formula & case & theory & remark & distance from Nb to N (the 4 nearest N) [Å] & stretching force constant between Nb and N (the 4 nearest N) [eV/Å²] \\
\hline
gallium(III) nitride (GaN) & Nb-for-Ga substitution, defect charge of +2 & HSE06 & from a small supercell, whose images affect the defect strongly & 1.94 & 16.7 \\